First-principles data

[HSE06 on r2SCAN geometries] amorphous In-Ga-Zn-O (In:Ga:Zn = 10:1:1), In atom (bonded to 5 O at 2.08 to 2.23 Å) (the higher in coupling of 2 such), no defects, quench #4 (remark: such values missed their lab check, which had only other elements; a learned potential made the glass): ¹¹⁵In NMR quadrupolar coupling parameter C_Q = 287 MHz
[r2SCAN] a-InGaZnO4 cooled at a rate of 3 × 10¹² K/s, In atom (with a share of the trapped electrons; neighbours O at 2.22, 2.28, 2.29 and 2.44 Å; nearest metal Zn at 2.57 Å; 2.66 Å from the defect) at interstitial H (charge -1; as a hydroxyl; nearest metals Ga at 2.4 Å, In at 2.4 Å, Zn at 2.4 Å, In at 2.7 Å and Ga at 3.4 Å) (remark: such values missed their lab check, which had only other elements; a learned potential made the glass; metals trap two of the electrons, and in HSE06 such forms are almost never as stable as charge +1; includes a lasting rearrangement of the glass): ¹¹⁵In NMR quadrupolar coupling parameter C_Q = -280 MHz, EFG asymmetry parameter η = 0.18
[r2SCAN] amorphous-phase In2O3, In atom (bonded to 5 O; 3.90 Å from the defect) at an O vacancy (charge +2; the missing O was bonded to 3 In; nearest metals In at 2.4 Å, In at 2.6 Å, In at 2.8 Å, In at 3.8 Å and In at 3.9 Å) (remark: such values missed their lab check, which had only other elements; a learned potential made the glass): ¹¹⁵In NMR quadrupolar coupling parameter C_Q = -299 MHz, EFG asymmetry parameter η = 0.34
[LAK on r2SCAN geometries] amorphous In-Ga-Zn-O (In:Ga:Zn = 1:1:2), In atom (bonded to 5 O; 2.09 Å from the defect) at an O vacancy (charge +2; the missing O was bonded to 3 In and 1 Zn; nearest metals In at 2.1 Å, In at 2.2 Å, Zn at 2.4 Å, In at 2.8 Å and Zn at 3.5 Å) (remark: such values missed their lab check, which had only other elements; a learned potential made the glass; includes a lasting rearrangement of the glass): ¹¹⁵In NMR quadrupolar coupling parameter C_Q = 239 MHz
[r2SCAN] amorphous In-Ga-Zn oxide (In:Ga:Zn = 2:1:3), In atom (with a share of the trapped electrons; neighbours O at 2.12, 2.23, 2.29 and 2.51 Å; H at 2.33 Å; nearest metal In at 2.98 Å; 2.1 Å from the defect) at an O vacancy holding one H (charge -1; as H on metal; the missing O was bonded to 2 In and 1 Zn; nearest metals Zn at 1.8 Å, In at 2.1 Å, In at 2.3 Å, In at 3.3 Å and In at 3.4 Å) (remark: such values missed their lab check, which had only other elements; a learned potential made the glass; metals trap two of the electrons, and in HSE06 such forms are almost never as stable as charge +1; includes a lasting rearrangement of the glass; the sign means little, as η is near 1): ¹¹⁵In NMR quadrupolar coupling parameter C_Q = 230 MHz, EFG asymmetry parameter η = 0.96
[LAK on r2SCAN geometries] amorphous In-Ga-Zn oxide (In:Ga:Zn = 4:1:1), In atom (neighbours O at 2.04, 2.07, 2.12, 2.17 and 2.18 Å; nearest metal Zn at 2.98 Å; 2.54 Å from the defect) at interstitial H (charge +1; as a hydroxyl; nearest metals Ga at 2.5 Å, In at 2.5 Å, In at 2.5 Å, Zn at 2.7 Å and In at 3.3 Å) (remark: such values missed their lab check, which had only other elements; a learned potential made the glass): ¹¹⁵In NMR quadrupolar coupling parameter C_Q = -79 MHz, EFG asymmetry parameter η = 0.66
[HSE06 on r2SCAN geometries] amorphous oxide of In and Zn in the atomic ratio 5:1, In atom (bonded to 6 O at 2.07 to 2.42 Å), no defects, quench #1 (remark: such values missed their lab check, which had only other elements; a learned potential made the glass): ¹¹⁵In NMR quadrupolar coupling parameter C_Q = 201 MHz
[HSE06 on r2SCAN geometries] amorphous In-Ga-Zn-O (In:Ga:Zn = 2:2:1), In atom (bonded to 6 O; 2.63 Å from the defect) at interstitial H (charge +1; as a hydroxyl; nearest metals In at 2.3 Å, Ga at 2.6 Å, In at 2.6 Å, In at 2.7 Å and Ga at 2.9 Å) (remark: such values missed their lab check, which had only other elements; a learned potential made the glass): ¹¹⁵In NMR quadrupolar coupling parameter C_Q = -205 MHz